Computed values

| Crystal | Symmetry | System | Functional | Remark | Result |
|---|---|---|---|---|---|
| B₄PAs₂Sb | Cm | neutral P-on-Sb antisite defect (P_Sb), 48-atom supercell, referenced to the pure elements | OFR2 | doubtful: it includes the strain energy of another functional's geometry | E_form -1.61 eV |
| HgZn4Te5 | I-4m2 | - | r²SCAN+D3(BJ)+SOC | - | effective mass of electrons 0.08 m0 |